| formula | symmetry | system | method | result |
|---|---|---|---|---|
| SiZr2 | I4/mcm | - | PBEsol | resistivity times mean free path, ρλ (along c) 12.09 10⁻¹⁶ Ω m² |
| Ge2NbTa | P-6m2 | - | PBEsol | resistivity times mean free path, ρλ (along c) 8.280 10⁻¹⁶ Ω m² |
| AuPd2InSn2 | P-3m1 | - | PBEsol | resistivity times mean free path, ρλ (along c) 10.77 10⁻¹⁶ Ω m² |
| hcp Zn | P63/mmc | - | PBE | resistivity times mean free path, ρλ (along c) 6.923 10⁻¹⁶ Ω m² |
| CuPt | P-6m2 | - | PW91 | resistivity times mean free path, ρλ (along c) 12.87 10⁻¹⁶ Ω m² |
| AuGeLu | P63mc | (0001) plane strained biaxially by +3% | PBEsol | resistivity times mean free path, ρλ (along c) 105.9 10⁻¹⁶ Ω m²; energy relative to the unstrained cell 25.39 meV/atom; mean in-plane stress, positive in tension 6.657 GPa |
| Be | P63/mmc | ε_[0001] = -1.2%, uniaxial | PBEsol | resistivity times mean free path, ρλ (along c) 23.65 10⁻¹⁶ Ω m²; energy relative to the unstrained cell 1.482 meV/atom; uniaxial stress, positive in tension -4.767 GPa |
| L10 CuNi | - | - | PBEsol | resistivity times mean free path, ρλ (along c) 8.542 10⁻¹⁶ Ω m² |
| CaNi2Si2 | I4/mmm | - | r2SCAN | resistivity times mean free path, ρλ (along c) 11.31 10⁻¹⁶ Ω m² |
| hexagonal B2Ti | - | - | PBEsol | resistivity times mean free path, ρλ (along c) 26.79 10⁻¹⁶ Ω m² |
| Pt2Al3 | P-3m1 | - | r2SCAN | resistivity times mean free path, ρλ (along c) 28.65 10⁻¹⁶ Ω m² |
| CdTi2 | I4/mmm | (001) plane strained biaxially by +0.8% | r2SCAN | resistivity times mean free path, ρλ (along c) 31.52 10⁻¹⁶ Ω m²; energy relative to the unstrained cell 1.273 meV/atom; mean in-plane stress, positive in tension 1.430 GPa |
| Al2CuRu3 | P-3m1 | cell parameters taken from NbRu3Al2 | PBEsol | resistivity times mean free path, ρλ (along c) 9.467 10⁻¹⁶ Ω m² |
| CaZn5 | P6/mmm | cell parameters taken from CaCu5 | r2SCAN | resistivity times mean free path, ρλ (along c) 10.51 10⁻¹⁶ Ω m² |
| hexagonal CW | - | (0001) plane strained biaxially by +1% | r2SCAN | resistivity times mean free path, ρλ (along c) 34.12 10⁻¹⁶ Ω m²; energy relative to the unstrained cell 5.884 meV/atom; mean in-plane stress, positive in tension 8.866 GPa |
| AgAu | P3m1 | - | PBEsol | resistivity times mean free path, ρλ (along c) 11.70 10⁻¹⁶ Ω m² |